Simulation summary

compound & space group & system & method & remark & lattice thermal conductivity at room temperature with a boundary scattering length of 20 nm [W/m-K] & lattice thermal conductivity at room temperature with a boundary scattering length of 100 nm [W/m-K] & lattice thermal conductivity at room temperature with a boundary scattering length of 1000 nm [W/m-K] \\
\hline
3C-SiC & F-43m & Ir on C's site, charge +1, no free-carrier scattering, 1e20 defects/cm³ & HSE06 (partly with r2SCAN force constants) + T-matrix and Boltzmann transport & the same calculation in r2SCAN missed its lab check on dopants that give free carriers; the defect's scattering is probably a little low; from a small supercell, whose images affect the defect strongly & 30.0 & 66.8 & 109 \\